Computed values

DFT-HSE06 gives a Cu-on-Y substitution (CuY) in cubic yttrium oxide (#206) (charge -1, spin 1/2, on the Y site with 6 O at a mean 2.28 Å, about C1 symmetry, nucleus: Y with 6 O at 2.24 to 2.32 Å, 3.29 Å from the atom with the most spin) (remark: hardly checked against measurements for such a metal; the isotropic part lacks core polarization) a ⁸⁹Y hyperfine A-tensor eigenvalue of smallest magnitude of 0.92 MHz, an intermediate-magnitude principal value of the ⁸⁹Y hyperfine tensor of 1.19 MHz and a ⁸⁹Y hyperfine A-tensor eigenvalue of largest magnitude of 1.42 MHz.